PBEsol on HSE06 geometries run on 3C-carborundum, V_C-Hᵢ associate, 3C polytype, charge 0, spin 1/2, about C2v symmetry, nucleus: C with 4 Si at 1.88 to 1.89 Å, 4.7 Å from the atom with the most spin, mean of 2 alike (remark: another electronic state than HSE06's) finished: ¹³C isotropic hyperfine parameter a_iso = -0.22 MHz, anisotropic ¹³C HFC A_aniso (A∥ = A_iso + 2A_aniso) = 0.00 MHz, Voronoi spin population of the atom = 0.002 electrons